* MnHg2I6 (space group C2/m, No. 12): r2SCAN+U+rVV10 calculated minimum vertical gap between the valence and conduction bands 1.99 eV